{"compound": "IGZO", "space_group": "P2/m", "system": "Zn antisite on the Ga site, no cation disorder, net spin moment 2 μB in charge state +1 and 1 μB in charge state 0, charge state +1 being a metastable configuration", "method": "DD-r²SCAN", "remark": "such values missed their lab check", "photon energy of vertical emission on electron capture at charge +1, if radiative [eV]": 2.25, "Franck-Condon photoionization energy for hole release from charge +1 [eV]": 1.84}